DFT results

r²SCAN with a full core hole run on amorphous In-Ga-Zn oxide (In:Ga:Zn = 5:1:6), hydroxyl's O at interstitial H (charge +1) (remark: such values missed their lab check; a learned potential made the glass; some sites include a lasting rearrangement of the glass) finished: O K-edge NEXAFS centroid position (528 to 548 eV, broadened by 1 eV, energy axis calibrated on the experimental ZnO peak, mean of 16 absorbing sites) = 539.23 eV, O K-edge absorption centroid (528–548 eV, 1 eV broadening, calibrated to the measured ZnO peak, minimum over 16 sites) = 538.77 eV, maximum over 16 sites of the intensity-weighted mean energy of the O K-edge absorption in the 528–548 eV range, with 1 eV broadening and calibration to the measured ZnO peak = 539.49 eV, 1-standard-deviation spread in the center of gravity of the O K-edge absorption spectrum over 16 sites = 0.21 eV, mean O K-edge absorption centroid energy of the 8 O atoms bonded to 2 In and 1 Zn (window 528–548 eV, broadening 1 eV, energy scale calibrated to the measured peak of ZnO) = 539.16 eV, mean O K-edge absorption centroid energy of the 5 O atoms bonded to 1 In and 2 Zn (window 528–548 eV, broadening 1 eV, energy scale calibrated to the measured peak of ZnO) = 539.33 eV